First-principles data

1. reaction NH3* + O* → NH2* + OH* on RuAl(100): non-spin-polarized r2SCAN+rVV10//rev-vdW-DF2 (remark: the same calculation in rev-vdW-DF2 missed its lab check; these minima needn't be the lowest) forward barrier from the local minimum just before the transition state 0.187 eV, reverse barrier from the local minimum just after the transition state 0.103 eV
2. gaseous pyrrole: r2SCAN-D4//ωB97X-D3(BJ) adiabatic ionization energy 7.98 eV
3. SiOC(CH3)(CHC(CH3)(O))(ads) on Ir(211): optB88-vdW//rev-vdW-DF2 (remark: the same calculation in rev-vdW-DF2 missed its lab check) formation energy (against CH4(g), H2O(g), SiH4(g) and H2(g)) 0.64 eV
4. SiBrN(CH3)2* → SiN(CH3)2* + Br* on the Si-terminated C54-TiSi2(111) surface: rev-vdW-DF2 (remark: this method missed its lab check) activation barrier from the adsorbed reactant 0.50 eV
5. amorphous In-Ga-Zn oxide (In:Ga:Zn = 2:2:1), O atom (bonded to 4 In; 2.60 Å from the defect) at interstitial H (charge -1; as a hydroxyl; nearest metals Ga at 2.3 Å, In at 2.6 Å, In at 2.7 Å, Ga at 2.7 Å and In at 2.9 Å): HSE06 on r2SCAN geometries (remark: such values missed their lab check; a learned potential made the glass; the structure isn't a minimum in HSE06; metals trap two of the electrons, and in HSE06 such forms are almost never as stable as charge +1) quadrupole coupling C_Q of ¹⁷O 1.71 MHz
6. amorphous Si40C44H60 (SiC:H, [H] = 42 at.%), reaction Si-H + H2O → Si-OH + H2 of one molecule with one Si-H bond, at one 1.49 Å bond picked for a low transition state, with the attacked Si bonded to H at 1.49, C at 1.86, C at 1.90 and C at 1.92 Å, and the leaving H to 1 Si, at the transition state: r2SCAN+rVV10 (remark: the glass is a bond-switching model) Bader charge of the attacked Si 2.82 e, Bader charge of the leaving H -0.60 e, Bader charge of the molecule's O -1.37 e, Bader charge of the transferred H 0.56 e
7. host Zn-O bond close to the interface of an amorphous HfO2 film on amorphous InGa3Zn2O8, 0.2 Å into the amorphous InGa3Zn2O8 from interface 2, total charge 0, reaction: Zn-O + H2 → Zn-H + H-O: RPBE (remark: one path at one site in one model; not checked against measurements) forward barrier 0.09 eV, reverse barrier 0.76 eV, reaction energy (final less initial state) -0.67 eV
8. sinoite (Si2N2O), N_O-N_O associate, charge 0, atom: N with 1 N at 1.57 Å and 2 Si at 1.75 to 1.76 Å, part of the defect: r2SCAN ΔSCF (remark: such values missed their lab check) core-level N 1s binding-energy shift (relative to the perfect crystal) 0.65 eV, initial-state part of the N 1s shift (relative to the perfect crystal) 1.04 eV, final-state (screening) part of the N 1s shift (relative to the perfect crystal) -0.39 eV
9. amorphous In-Ga-O with In:Ga = 1:1, O atom (bonded to 1 In and 2 Ga; 3.62 Å from the defect) at an O vacancy holding one H (charge +1; as H on metal; the missing O was bonded to 1 In and 2 Ga; nearest metals Ga at 1.8 Å, In at 2.0 Å, Ga at 2.7 Å, Ga at 3.0 Å and In at 3.2 Å): LAK on r2SCAN geometries (remark: such values missed their lab check; a learned potential made the glass) quadrupole coupling C_Q of ¹⁷O 4.88 MHz
10. isolated neutral Mn–Cd atom pair, lowest electronic state found: scalar-relativistic r2SCAN highest occupied orbital energy (1.3 Å apart) -3.90 eV, highest occupied orbital energy (1.4 Å apart) -3.42 eV, highest occupied orbital energy (1.5 Å apart) -3.90 eV, highest occupied orbital energy (1.6 Å apart) -3.82 eV, highest occupied orbital energy (1.8 Å apart) -3.63 eV, highest occupied orbital energy (2 Å apart) -3.40 eV
11. second transition state in the aqueous cleavage of the Si-Si bond of Si(OH)3-SiH3 (a cluster model of silicon) by OH⁻ with N(CH3)4⁺, 3 further explicit waters, etchant at 1 mol/L, its parts already together, associative path; at this point: Si-Si breaks: ωB97M-V/SMD//B3LYP-D4 Si-Si Wiberg bond order (bond to the leaving group) 0.41, intrinsic atomic orbital charge on the central Si 1.77 e, intrinsic atomic orbital charge on the leaving Si -0.16 e
12. reaction of H2O2 with SiH2(SiH3)2 in water to give SiH2(OOH)(SiH3) and SiH4, undissociated molecules at 1 mol/L in pure water, no explicit solvent: LC-ωPBE-D3(BJ)/SMD//B3LYP-D4 (remark: checked against only a few measurements) Gibbs energy of reaction at 25 °C -39.5 kJ/mol
13. monoclinic HfO2 (P21/c), Ti on Hf's site, neutral, averaged over directions: HSE06 (partly with r2SCAN force constants) + T-matrix and Boltzmann transport (remark: the same calculation in r2SCAN missed its lab check; the host's anharmonic force constants fit less well than usual) threshold defect concentration (lowering the lattice thermal conductivity at 300 K by 10%) 1.4e+20 cm⁻³
14. IrAl (CsCl prototype), Σ3 (112)[1-10] symmetric tilt grain boundary, Cu on Al site, substituting on the most open Al site, one solute atom per 0.88 nm²: r2SCAN meta-GGA (remark: not checked against measurements) segregation energy from a substitutional site in bulk IrAl (negative if bound) 0.44 eV
15. gas-phase reaction AsMe2(OtBu) → AsMe2 + OtBu: ωB97M(2)//PBE0-D3(BJ) (remark: not checked against measurements) bond dissociation enthalpy at 298 K 314.2 kJ/mol
16. dissociation of SiCl3F* into SiCl2F* and Cl* on Si-terminated hexagonal MoSi2(10-11): RPBE//rev-vdW-DF2 (remark: not checked against measurements) reaction energy (each species adsorbed separately) -0.25 eV
17. Si_Sn defect in a free-standing 1T-SnSe2 monolayer: rev-vdW-DF2 (remark: not checked against measurements) formation energy when neutral (from diamond-structure Si and α-Sn) 0.32 eV
18. amorphous Al2O3 with 7.2 OH per nm², reaction [C5H7O2]* + MoO2Cl2 → Cl* + [C5H7O2]MoO2Cl* at a full inhibitor layer of acetylacetone (enol) (bound by Hacac + OH* → C5H7O2* + H2O; 3.6 per nm²), less one molecule per cell,, 1.11 nm² cell: rev-vdW-DF2//r2SCAN+rVV10 (remark: not checked against measurements; a surface atom is drawn up, over an unknown barrier; from a constrained structure, not a true saddle; one patch of a glass that a learned potential made; the slab has a lower form; the top may be a constrained point on the way into the layer) transition-state energy (relative to the separated reactants) 0.32 eV, activation barrier (from the adsorbed state) 0.62 eV
19. a free-standing (001) film of 4 cation layers cut from polar orthorhombic (Pca21) ZrO2, polar axis c, with 1 × (OH⁻ added on the positive face and H⁺ added on the negative face) per 27 Å² cell: PBEsol on r2SCAN+rVV10 geometries (remark: not checked against measurements) surface energy (mean of both faces, relative to the crystal and free H2O at 0 K) 1.14 J/m², energy relative to the bulk monoclinic (P21/c) phase and free H2O at 0 K 526.1 meV per cation, energy of the crystal that it was cut from relative to the bulk monoclinic (P21/c) phase 52.3 meV per cation
20. Gd-doped wurtzite GaN with Gd on 16.7% of cation sites, (0001) film at -1% biaxial strain, one quasi-random Ga40Gd8N48 cell: HSE06 on r2SCAN+rVV10 geometries (remark: this method missed its lab check; 4f levels left out) theoretical band gap (counting any defect levels) 3.12 eV
21. alpha-As2Te3 (C2/m), interstitial Li: DD-RSH-CAM distance from the Li atom to its nearest neighbour, As (charge +1) 2.66 Å
22. amorphous InGaZnO4, In atom (bonded to 6 O; 3.95 Å from the defect) at an O vacancy (charge 0; the missing O was bonded to 1 In, 1 Ga and 2 Zn; nearest metals In at 1.7 Å, Ga at 1.7 Å, Zn at 2.4 Å, Zn at 2.8 Å and In at 3.6 Å): r2SCAN meta-GGA (remark: such values missed their lab check, which had only other elements; a learned potential made the glass) quadrupole coupling C_Q of ¹¹⁵In 146 MHz, field-gradient asymmetry η 0.68
23. diamond-cubic Ge, Li_Ge, charge -1, 2 unpaired electrons, no free-carrier scattering, 1e20 defects/cm³: HSE06 (partly with r2SCAN force constants) + T-matrix and Boltzmann transport (remark: the same calculation in r2SCAN missed its lab check on dopants that give free carriers; leaves out scattering by the defect's spin or reorientation; rough, as its electronic state depends on the k-points; rough, as an atom is too loosely held to be harmonic) reduction of the lattice thermal conductivity at 300 K 63 %, added thermal resistivity at 300 K 26 m K/kW
24. the second transition state in the aqueous cleavage of the Ge-H bond of GeF3-H by HF2⁻, 3 further explicit waters, etchant at 1 mol/L, associative path; at this point: Ge-F forms and H transfer: ωB97M-V/SMD//B3LYP-D4 Ge-H Wiberg bond order (bond to the leaving group) 0.86, intrinsic atomic orbital charge on the central Ge 1.62 e, intrinsic atomic orbital charge on the leaving H -0.13 e, Ge-F Wiberg bond order (forming bond) 0.10
25. aqueous cleavage of the Si-O bond of Si(OH)2-O in the ring Si(OH)2O(Si(OH)2O)3 (a cluster model of SiO2) by HF, 3 further explicit waters, etchant at 1 mol/L, associative path: PBE0-D3(BJ)/SMD//B3LYP-D4 (remark: this method missed its lab check; in ωB97M-V/SMD it lies below a neighboring minimum, so is no barrier from that side) Gibbs energy of the second transition state relative to the separated reactants (H transfer, 25 °C) 28.4 kJ/mol, Gibbs energy of the third transition state relative to the separated reactants (H transfer, 25 °C) 32.5 kJ/mol
26. [CdF(H2O)5]⁺ dissolved in water, octahedral, singlet: ωB97M-V/SMD//B3LYP-D4 with no outer waters Wiberg bond order from Cd to F 0.17, lowest Wiberg bond order from Cd to water 0.09, highest Wiberg bond order from Cd to water 0.10
27. an isolated pair of neutral Sr and Cd atoms, lowest electronic state found, relative to the separate atoms: scalar-relativistic PBE0 (remark: not checked against measurements) interaction energy (0.7 Å apart) 918.0 eV, interaction energy (0.8 Å apart) 555.6 eV, interaction energy (0.9 Å apart) 338.6 eV, interaction energy (1 Å apart) 212.8 eV, interaction energy (1.1 Å apart) 138.3 eV, interaction energy (1.2 Å apart) 92.37 eV
28. gaseous TiF4(PMe3), name: tetrafluoro(trimethylphosphine)titanium: r2SCAN-D4//ωB97X-D3(BJ) (remark: not checked against measurements) vertical ionization energy 9.30 eV, adiabatic ionization energy (the cation is in loosely held pieces) 8.36 eV, vertical electron affinity 0.27 eV, adiabatic electron affinity 0.71 eV, anion vertical detachment energy 1.41 eV
29. gaseous AlCl2Br⁺, doublet, cation of: bromodichloroaluminium: ωB97X-D3(BJ) harmonic wavenumber (mode 1 of 6 in ascending order) 92 cm-1, harmonic wavenumber (mode 2 of 6 in ascending order) 141 cm-1, harmonic wavenumber (mode 3 of 6 in ascending order) 147 cm-1, harmonic wavenumber (mode 4 of 6 in ascending order) 297 cm-1, harmonic wavenumber (mode 5 of 6 in ascending order) 435 cm-1, harmonic wavenumber (mode 6 of 6 in ascending order) 736 cm-1
30. GeCl4 adsorbed on a free monolayer of MoS2, coverage 0.72 per nm², intact: r2SCAN+rVV10 deformation energy of the surface 0.00 eV, deformation energy of the adsorbate 0.00 eV, interaction energy of the deformed adsorbate and surface -0.39 eV, nonlocal dispersion term of the adsorption energy -0.31 eV, zero-point energy change on adsorption 0.01 eV, highest harmonic wavenumber of the adsorbate 450 cm-1
31. the gas-phase reaction AlH2(Me-amd) → AlH(Me-amd) + H, Me-amd: N,N'-dimethylacetamidinate: a collision-limit estimate on r2SCAN-D4//PBE0-D3(BJ) with Lindemann falloff (remark: not checked against measurements) log10 of an upper bound on the rate constant in s⁻¹ (300 °C, in 100 Pa of N2) -14.7
32. bare TiN(100), reaction Ru(tmm)(CO)3 → Ru(tmm)(CO)2* + CO* (Ru(tmm)(CO)3 = tricarbonyl(trimethylenemethane)ruthenium) at a full inhibitor layer of pivalic acid (bound by tBuCOOH → C5H9O2* + ½ H2; 3.9 per nm²), 1.78 nm² cell, gas at 10 Pa: transition-state theory on rev-vdW-DF2//r2SCAN+rVV10 (remark: not checked against measurements; from a constrained structure, not a true saddle; the reference layer relaxed to a lower form; with estimated vibrations) log10 of the reaction probability per collision (250 °C) -63.2